DFT results

HCO/Ir(111) with 3.1 acac nm⁻² preadsorbed, 1.61 nm² cell, acac: acetylacetonate
functional: rev-vdW-DF2
remark: the layer rearranges into a lower form than its reference; the layer has a lower arrangement that the search missed; the search may have missed a lower arrangement of the layer
q_Bader(ads): -0.35 e
ΔWF on adsorption: -0.11 eV
highest unscaled harmonic adsorbate frequency ω_max: 2901 cm⁻¹

MoF6 adsorbed on Mo(321) with a precoverage of 5.4 CH3 nm⁻², 1.11 nm² cell
functional: rev-vdW-DF2
remark: it may split as it lands
q_Bader(ads): -1.99 e
ΔWF on adsorption: 1.19 eV
highest unscaled harmonic adsorbate frequency ω_max: 636 cm⁻¹

N2H4 adsorbed on Rh(111) precovered with 9.9 CO per nm², 1.01 nm² cell
functional: rev-vdW-DF2
q_Bader(ads): 0.45 e
ΔWF on adsorption: -0.63 eV
highest unscaled harmonic adsorbate frequency ω_max: 3347 cm⁻¹

CH2OH adsorbed on Ru(0001) precovered with 5.9 Cl per nm², 1.02 nm² cell
functional: rev-vdW-DF2
q_Bader(ads): -0.17 e
ΔWF on adsorption: -0.02 eV
highest unscaled harmonic adsorbate frequency ω_max: 3173 cm⁻¹